Computed values

Si dangling bond (backed by two Ge and one Si) with added Cl near the interface of HfO2/SiO2 on Si0.75Ge0.25(001) strained to Si, 0.6-Å depth in Si0.75Ge0.25 relative to interface 4, where the lower (001) face of Si0.75Ge0.25 meets SiO2 | HISS (remark: one site in one model; shallow levels aren't counted; a lower structure may be missing) | q (E_VBM ≤ EF ≤ E_CBM, Si0.75Ge0.25) 0.00 e